transition-state theory on RPBE-D3(0) on r2SCAN+rVV10 geometries predicts that a single S atom on free-standing monolayer hexagonal BN with a one-ring nanopore of six missing atoms, rimmed by 6 atoms each with one H (remark: not checked against measurements; bonds of the sheet break open; the atom probably desorbs more easily than it passes; rough, by a factor of ten or more; no tunnelling) has a log10 of the rate of crossing the barrier through the sheet in s⁻¹ (from where it lands, 25 °C) of -17.8 and a log10 of the rate of crossing the barrier through the sheet in s⁻¹ (from where it lands, 400 °C) of -1.0.